Calculated properties

Sr3In3Al2 (Cmcm) by r2SCAN → ε_2^inter(3 eV) 13, ε_2^inter(5 eV) 3.9
Zr2Ru5GeSi2 (P4/mbm) by r2SCAN → ε_2^inter(0.5 eV) 12, ε_2^inter(0.75 eV) 14, ε_2^inter(1 eV) 13, ε_2^inter(1.25 eV) 16, ε_2^inter(1.5 eV) 23, ε_2^inter(2 eV) 22
SrSc2MgAu4 (R-3m) by r2SCAN → ε_2^inter(3 eV) 6.4, ε_2^inter(5 eV) 7.1
Li2PtP2 (P4/mbm) by r2SCAN → ε_2^inter(0.5 eV) 9.7, ε_2^inter(0.75 eV) 4.1, ε_2^inter(1 eV) 3.5, ε_2^inter(1.25 eV) 2.9, ε_2^inter(1.5 eV) 2.5, ε_2^inter(2 eV) 2.6